B2GP-PLYP-D3(BJ)//ωB97X-D3(BJ) run on gaseous MoCpMe2⁻, triplet, anion of: (cyclopentadienyl)dimethylmolybdenum (remark: a ground state's spin is unsure) finished: relative electronic energy of the quintet state (triplet = 0) = 0.19 eV
B2GP-PLYP-D3(BJ)//ωB97X-D3(BJ) run on gaseous ReF3, name: rhenium trifluoride finished: relative electronic energy of the quintet state (triplet = 0) = 0.24 eV
PBE0-D3(BJ)//ωB97X-D3(BJ) run on gaseous WF2Cl⁻, triplet, anion of: chlorodifluorotungsten finished: relative electronic energy of the quintet state (triplet = 0) = 0.02 eV
ωB97M-V//ωB97X-D3(BJ) run on gaseous Mo(allyl)2, name: bis(allyl)molybdenum (remark: a ground state's spin is unsure) finished: relative electronic energy of the quintet state (triplet = 0) = 0.10 eV, singlet–triplet electronic energy gap (E_S − E_T) = 0.22 eV
PBE0-D3(BJ)//ωB97X-D3(BJ) run on gaseous Ru(NMe2)⁻, triplet, anion of: (dimethylamido)ruthenium finished: relative electronic energy of the quintet state (triplet = 0) = 0.12 eV
r²SCAN-D4//ωB97X-D3(BJ) run on gaseous ZrCp⁻, triplet, anion of: (cyclopentadienyl)zirconium finished: relative electronic energy of the quintet state (triplet = 0) = 0.12 eV
B2GP-PLYP-D3(BJ)//ωB97X-D3(BJ) run on gaseous Ru(acac)⁺, triplet, cation of: (acetylacetonato)ruthenium finished: relative electronic energy of the quintet state (triplet = 0) = 0.39 eV
ωB97M-V//ωB97X-D3(BJ) run on gaseous WF2, name: tungsten difluoride (remark: a ground state's spin is unsure) finished: relative electronic energy of the quintet state (triplet = 0) = 0.50 eV
ωB97M-V//ωB97X-D3(BJ) run on gaseous Mo(MeCp)(CO)⁻, triplet, anion of: carbonyl(methylcyclopentadienyl)molybdenum (remark: a ground state's spin is unsure) finished: relative electronic energy of the quintet state (triplet = 0) = -0.09 eV
PBE0-D3(BJ)//ωB97X-D3(BJ) run on gaseous MoOF⁻, triplet, anion of: fluorooxomolybdenum finished: relative electronic energy of the quintet state (triplet = 0) = 0.17 eV
B2GP-PLYP-D3(BJ)//ωB97X-D3(BJ) run on gaseous Co(NMe2), name: (dimethylamido)cobalt (remark: a ground state's spin is unsure) finished: relative electronic energy of the quintet state (triplet = 0) = -0.04 eV
ωB97M-V//ωB97X-D3(BJ) run on gaseous CrCl3⁺, triplet, cation of: chromium trichloride finished: relative electronic energy of the quintet state (triplet = 0) = 0.62 eV